Calculated properties

Ga<sub>2</sub>O<sub>3</sub> (amorphous), Ga atom (bonded to 5 O; 3.00 Å from the defect) at an O vacancy holding one H (charge -1; as H on metal; the missing O was bonded to 3 Ga; nearest metals Ga at 2.0 Å, Ga at 2.0 Å, Ga at 2.6 Å, Ga at 2.7 Å and Ga at 3.0 Å) by r2SCAN (remark: not checked against measurements; a learned potential made the glass; metals trap two of the electrons; without the cell's charged background, about 0.2 eV higher per unit of positive charge; with the core hole its sign may differ) -> initial-state Ga 1s core-level binding energy shift relative to the Ga average in the defect-free film -0.23 eV, initial-state Ga 1s core-level shift (CLS) from the same atom's binding energy in the pristine structure -0.11 eV
HfZrO4 [Pc], Al on Hf's site next to Si on Hf's site, polar orthorhombic phase, Hf and Zr in alternate (001) planes, charge 0, spin 1/2, about C1 symmetry, nucleus: Hf with 7 O at 2.05 to 2.37 Å, 3.6 Å from the atom with the most spin by r2SCAN on HSE06 geometries (remark: a lower, rearranged state exists) -> Voronoi atomic spin population ρ 0.001 electrons
amorphous In-Ga-Zn oxide (In:Ga:Zn = 2:3:1), O atom (bonded to 3 In and 1 Zn; 2.73 Å from the defect) at an O vacancy with one H 6.0 Å away (charge -1; as H on metal; the missing O was bonded to 1 In and 2 Ga; the metals nearest to the vacant site are In at 2.0 Å, Zn at 2.3 Å, Ga at 2.5 Å, Ga at 3.0 Å and In at 3.1 Å) by r2SCAN (remark: such values missed their lab check; a learned potential made the glass; it may ionize in a larger cell; metals trap two of the electrons, and in HSE06 such forms are almost never as stable as charge +1) -> C_Q (e²qQ/h) of ¹⁷O -2.01 MHz, asymmetry parameter η of the electric field gradient tensor 0.36
α-cristobalite SiO2(101) with 4.9 single silanols per nm², band of the O-H stretch of OH bonded to Zr (the highest in wavenumber of 3 such; one mode per cell) at the reacting site before the step Zr-O-H* + Hf(NMe2)4 → Zr-O-Hf(NMe2)3* + HNMe2 (earlier: ZrCl4 binds at O-H and loses Cl as HCl, then H2O replaces the grafted group's Cl with OH, releasing HCl (three times)), 1.6 nm² cell by PBEsol -> average length of the stretching bonds 0.965 Å
Rh(C5H7O2)3 adsorbed on Si-modified Rh(211) (4.5 Si adatoms per nm²), 1.78 nm² cell, acac: acetylacetonate by rev-vdW-DF2 -> shortest interfacial C–Rh bond, adsorbate C to surface Rh 2.10 Å, shortest interfacial O–Si bond, adsorbate O to surface Si 1.72 Å, shortest interfacial O–Rh bond, adsorbate O to surface Rh 2.22 Å, longest carbon-carbon bond length in the adsorbate 1.51 Å, d<sub>max</sub>(Rh-O) within the adsorbate 2.16 Å, d<sub>max</sub>(C-O) within the adsorbate 1.46 Å
one adsorbed Al atom on a (111)-oriented Ir substrate compressed by 3% along both in-plane directions by RPBE (remark: the same calculation in r2SCAN+rVV10 missed its lab check on metal adatoms) -> adatom binding energy relative to the free atom (negative = bound) -3.697 eV
hydroxylated α-Al2O3(0001), with 15.3 bridging OH per nm², band of the antisymmetric C-H stretch of CH3 bonded to Si (the lower in wavenumber of 2 such; 2 modes per cell) at the reacting site after the step O-H* + O-SiMe2(NMe2)* → (O)2SiMe2* + HNMe2 (earlier: SiMe2(NMe2)2 binds at O-H and loses NMe2 as HNMe2), 1.4 nm² cell by r2SCAN+rVV10 (remark: such values missed their lab check in r2SCAN+rVV10; the product may have lower forms) -> harmonic frequency ω of the band's lowest-frequency mode 3066 cm-1, max. harmonic freq. in the band 3079 cm-1, ω<sub>harm</sub> for an E-field along the surface normal 3078 cm-1, harmonic IR band position for light polarized parallel to the surface 3072 cm-1
amorphous HfO<sub>2</sub> with 6.7 F atoms/nm², surface F atom (bonded to Hf; accepting an H bond from O; 1.6 Å below the adsorbate-free surface's top heavy atom) beside intact adsorbed MeOH, coverage 0.84 per nm² by r2SCAN ΔSCF on r2SCAN+rVV10 geometries (remark: its lab check passed, but had no case like this; one small patch, and a learned potential made the glass; the surface is metastable, as it has a lower form; a bond of the surface opens) -> F 1s core ionization energy (relative to the vacuum level of the surface with no adsorbate, calibrated using one experimental peak) 690.89 eV
wurtzite aluminium nitride, tantalum-for-aluminum substitution (TaAl), net spin 0 μB at charge +2 and 1 μB at charge +1 by r2SCAN (remark: such energies were too low in their lab check) -> vertical emission energy for radiative capture of an electron by the defect in charge state +2 1.28 eV, optical ionization energy (vertical) for electron detrapping from charge +1 2.87 eV, vertical emission energy for radiative hole capture at charge state +1 2.03 eV, Franck-Condon photoionization energy for hole release from charge +2 3.63 eV
TiSi<sub>2</sub> (titanium disilicide) [Cmcm], Zr impurity, rich limits set by the pure elements or spontaneous vacancies, ignoring other compounds by optB86b-vdW on r2SCAN geometries (remark: the same calculation in r2SCAN missed its lab check; this route is in doubt) -> equilibrium E<sub>a</sub> for Ti-vacancy-assisted diffusion from the ground-state site, Ti-rich 8.09 eV, equilibrium E<sub>a</sub> for Ti-vacancy-assisted diffusion from the ground-state site, Si-rich 6.39 eV
amorphous InGaZnO4 with 6.9 OH per nm², band of the O-H stretch of OH bonded to Ga (one mode per cell) at the reacting site after the step O-H* + AlMe3 → O-AlMe2* + CH4, 1.2 nm² cell by r2SCAN+rVV10 (remark: such values missed their lab check in r2SCAN+rVV10; one small patch, and a learned potential made the glass; the product may have lower forms) -> harmonic frequency 3800 cm-1, anharmonic wavenumber estimated from a Morse potential 3614 cm-1, harmonic frequency ω of the deuterated analog (D for H) 2767 cm-1
amorphous In-Ga-Zn oxide (In:Ga:Zn = 3:1:1), O atom (bonded to 3 In; to 3 In and 1 Ga without the defect; 1.93 Å from the defect) at an O vacancy (charge +2; the missing O was bonded to 2 In and 1 Ga; nearest metals Ga at 2.1 Å, In at 2.2 Å, In at 2.3 Å, In at 3.1 Å and Zn at 3.4 Å) by HSE06 on r2SCAN geometries (remark: such values missed their lab check; a learned potential made the glass) -> C_Q (e²qQ/h) of ¹⁷O 5.30 MHz
wurtzite GaN with Zn on 25% of the cation sites and W on 8.33% of the cation sites, stress-free, one quasi-random Ga32Zn12W4N48 cell, uniform polarization reversal through the layered hexagonal structure by r2SCAN+rVV10 (remark: an electronic state is unsure) -> volume per cation site at the transition state 22.85 Å3, lattice parameter ratio c/a of the transition-state structure 1.418
monoclinic ZrO2 [P21/c], Cl on O's site next to Sr on Zr's site, in its lowest form at each charge by HSE06 (remark: the supercell may bias an open shell's anisotropy; unreliable, as a carrier is only weakly bound; not checked against measurements) -> ε(-1/-2) − E<sub>VBM</sub> at ΔV/V = -1.5% (hydrostatic) 5.124 eV, ε(-1/-2) − E<sub>VBM</sub> at ΔV/V = +1.5% (hydrostatic) 5.042 eV, Fermi level above E<sub>V</sub> at which the stable charge state changes between -1 and -2, with -2% biaxial strain in the (001) plane 5.184 eV, Fermi level above E<sub>V</sub> at which the stable charge state changes between -1 and -2, with +2% biaxial strain in the (001) plane 5.013 eV, Fermi level above E<sub>V</sub> at which the stable charge state changes between -1 and -2, at -1% strain under uniaxial stress along [100] 5.116 eV, Fermi level above E<sub>V</sub> at which the stable charge state changes between -1 and -2, at +1% strain under uniaxial stress along [100] 5.033 eV
layered hexagonal GaN co-doped with 8.33 cat% Ca and 8.33 cat% Hf, held flat, clamped to the wurtzite phase's (0001) plane at -2% biaxial strain, one quasi-random Ga40Ca4Hf4N48 cell by r2SCAN (remark: not checked against measurements) -> film energy relative to the wurtzite-type film 531.1 meV per formula unit
Ga-Zn-O in the amorphous phase (Ga:Zn at. ratio 5:1), O atom (neighbours Ga at 1.93 Å (which has 4 O), Ga at 1.95 Å (5 O), Ga at 1.95 Å (3 O), Zn at 2.37 Å (6 O); 2.67 Å from the defect) at an O vacancy (charge 0; the missing O was bonded to 3 Ga; nearest metals Ga at 1.5 Å, Ga at 1.6 Å, Ga at 2.8 Å, Ga at 3.1 Å and Ga at 3.7 Å) by HSE06 ΔSCF on r2SCAN geometries (remark: not checked against measurements; a learned potential made the glass) -> O 1s core-level binding energy shift relative to the O average in the defect-free film 0.20 eV
fluorinated wurtzite ZnO(10-10), with 11.9 F per nm², C atom (bonded to 3 H and Si; one of 3 alike) of intact adsorbed SiMe3(NMe2), coverage 0.75 per nm² by PBEsol ΔSCF on r2SCAN+rVV10 geometries (remark: its lab check passed, but had no case like this; the surface is metastable, as it has a lower form; a bond of the surface opens) -> C 1s core ionization energy (relative to the vacuum level of the surface with no adsorbate, calibrated using one experimental peak) 290.61 eV
SiF<sub>4</sub> adsorbed on Si-terminated TaSi<sub>2</sub>(10-12) precovered with 3.9 Cl per nm², 1.53 nm² cell by rev-vdW-DF2 -> d<sub>max</sub>(F-Si) within the adsorbate 1.58 Å
reaction Al(CH3)(Cp)* → Al(Cp)* + CH3* on Al/Cu-terminated η2-CuAl(001) (axes b < c < a) by harmonic transition-state theory on r2SCAN+rVV10//rev-vdW-DF2 (remark: the same calculation in rev-vdW-DF2 missed its lab check on barriers) -> base-10 logarithm of the forward reaction rate constant in s⁻¹ at 200 °C 10.2, base-10 logarithm of the forward reaction rate constant in s⁻¹ at 300 °C 10.9, base-10 logarithm of the forward reaction rate constant in s⁻¹ at 400 °C 11.4, log10 k<sub>b</sub> (s⁻¹ per site, unit coverages) at 300 °C 9.8
Mo (molybdenum) [Im-3m], random distribution of Mn on the Mo sublattice, 12.0 per 100 lattice sites, begun with parallel moments, atoms at rest, averaged over directions, two spin channels in parallel by PBEsol + Kubo-Greenwood (remark: spin mixing could raise it severalfold; functionals differ widely on it; from only two cells) -> electrical resistivity in the T → 0 limit 6.9 μΩ cm, residual resistivity per unit defect concentration 0.58 μΩ cm per % of sites
a regular Si-N bond near the interface of nitrided SiO2 on the polar faces of 4H-SiC, 1.6 Å into the amorphous SiO2 from interface 1, the Si face, (0001), of 4H-SiC against nitrided SiO2, total charge 0, reaction: Si-N + H2O → Si-OH + H-N by HISS (remark: one path at one site in one model; may include a change elsewhere in the stack; not checked against measurements) -> forward barrier height 1.38 eV, reverse barrier 1.10 eV, ΔE<sub>rxn</sub> 0.28 eV
a-InGaZnO (In:Ga:Zn = 2:1:3), O atom (neighbours Zn at 1.93 Å (which has 4 O), Zn at 2.01 Å (3 O), Zn at 2.07 Å (4 O), In at 2.21 Å (6 O); 3.2 Å from the defect) at interstitial H (charge -1; as H on metal; nearest metals Zn at 1.7 Å, Zn at 1.9 Å, Zn at 2.5 Å, Zn at 2.8 Å and Zn at 3.1 Å) by LAK ΔSCF on r2SCAN geometries (remark: not checked against measurements; a learned potential made the glass; usually not the lowest form at this charge; includes a lasting rearrangement of the glass; without the cell's charged background, about 0.2 eV higher per unit of positive charge) -> O 1s core-level binding energy shift relative to the O average in the defect-free film -0.11 eV
TaN(100) (cubic, clean, distorted), As atom (bonded to 3 H, and to Ta of the surface) of intact adsorbed AsH3, coverage 0.65 per nm² by r2SCAN ΔSCF on r2SCAN+rVV10 geometries (remark: its lab check passed, but had no case like this; the thin slab distorts; the surface is metastable, as it has a lower form; the slab is probably too thin, so it may be 0.4 eV off; its calibration, in a metal, may not carry over; at best metastable, as a reacted form is lower) -> As 3d5/2 binding energy (referenced to the Fermi level, calibrated to one measured line) 43.72 eV
clean (110)-oriented GaAs surface, reaction H2S(g) → SH* + H* (dissociative adsorption; SH goes to the Ga atom and H to the As atom) at two top atoms that face each other across a trough (bare Ga and bare As), 1.35 nm² cell by ωB97M-V//r2SCAN+rVV10 (remark: not checked against measurements) -> E<sub>ads</sub> before reaction (negative = bound) -0.76 eV, reaction energy with the separated reactants as the zero of energy, to the product -0.62 eV
interstitial Au atom in amorphous hydrogenated silicon carbonitride, a-SiCN:H, containing 39 at.% H, charge -1, Fermi level at mid-gap, mean over cells' lowest sites by DD-PBE0 on r2SCAN geometries (remark: not checked against measurements; the glass is a bond-switching model) -> solution energy relative to a free Au atom -1.46 eV
H segregant at the N-terminated Ru(0001)/TiN(111) coincidence interface, one solute atom per 1.01 nm², matched at 16:13 surface cells, rotated by 13.9°, TiN strained by 0.3% and 0.3% by r2SCAN (remark: not checked against measurements; an idealized interface, with no sites tried inside the TiN) -> E<sub>seg</sub> at the most stable segregation site, relative to an interstitial site in bulk Ru (negative if bound) 0.03 eV
amorphous Si3N4 with 4.3 NH2 and 4.3 NH per nm², reaction N-H* + SiH3(NiPr2) → N-SiH3* + HNiPr2 (first ligand exchange), 1.16 nm² cell by r2SCAN+rVV10 (remark: not checked against measurements; its edge-sharing tetrahedra may be unusually reactive; one patch of a glass that a learned potential made) -> reaction energy after byproduct desorption, relative to the separated reactants -0.50 eV, relative energy of the adsorbed product state before desorption (separated reactants = 0) -0.93 eV, energy cost of releasing the product molecule from the surface into the gas phase 0.43 eV
6-atom Rh cluster on CH<sub>3</sub>-terminated Si(111), with one CH<sub>3</sub> per top-layer Si atom, unreacted with the surface by HSE06+D3(BJ)//r2SCAN+rVV10 (remark: the same calculation in r2SCAN+rVV10 missed its lab check; an atom lies within the surface; may include a change of the surface itself; the lowest form lies wholly beneath the top layer; the flat form isn't level) -> energy of the heaped or upright form relative to the flat-lying form 0.09 eV
interstitial hydrogen near the interface of amorphous SiO<sub>2</sub> on (-201) β-Ga<sub>2</sub>O<sub>3</sub>, 1.6 Å into the amorphous SiO2 from interface 2, bonded to 1 O at charge +1, bonded to 1 Ga at charge -1, Fermi level at the VBM of β-Ga2O3, against H2 molecules by r2SCAN (remark: one site in one model; not converged with the cell's size; its depth differs with its charge; not checked against measurements) -> formation energy, charge state +1 -2.78 eV
amorphous phase of HfSiO<sub>4</sub>, reaction Si-O + NH3 → Si-NH2 + H-O of one molecule with one Si-O bond, at one 1.59 Å bond picked for a low product, with the attacked Si bonded to 4 O, and the leaving O to 1 Si and 1 Hf at an angle of 103° to the bond by r2SCAN+rVV10 (remark: a learned potential made the glass; the highest of 2 saddles) -> ZPE correction to the TS energy (relative to the gas-phase molecule and the empty glass) -0.03 eV
polar orthorhombic (Pca21) ZrO2 with Se on 3.12% of the anion sites, stress-free, Zr32O62Se2 cell by r2SCAN+rVV10 (remark: not checked against measurements) -> unit-cell edge length a 5.311 Å, b-axis lattice parameter 5.105 Å, lattice constant c 5.107 Å
Ga-Zn-O in the amorphous phase (Ga:Zn at. ratio 2:1), O atom (of a hydroxyl; neighbours Ga at 1.89 Å (which has 4 O), Zn at 2.15 Å (4 O), Zn at 2.15 Å (5 O); H at 0.977 Å; 0.98 Å from the defect) at interstitial H (charge +1; as a hydroxyl; nearest metals Ga at 2.3 Å, Zn at 2.6 Å, Zn at 2.6 Å, Ga at 3.1 Å and Zn at 3.1 Å) by r2SCAN (remark: such values missed their lab check; a learned potential made the glass) -> C_Q (e²qQ/h) of ¹⁷O -6.17 MHz, asymmetry parameter η of the electric field gradient tensor 0.83